Simulation summary

crystal, method, κ_Eck at 100 °C for the highest-lying TS, κ_Eck at 200 °C for the highest-lying TS, κ_Eck at 300 °C for the highest-lying TS, κ_Eck at 400 °C for the highest-lying TS
gas-phase ligand-exchange reaction TiBr4 + Ga(CH3)3 → Ti(CH3)Br3 + Ga(CH3)2Br, ωB97M-V//ωB97X-D3(BJ), 1, 1, 1, 1
gas-phase reaction CpRh(CO)2 + CH3SH → Rh(CH3S)(CO)2 + C5H6, ωB97M-V//ωB97X-D3(BJ), 1, 1, 1, 1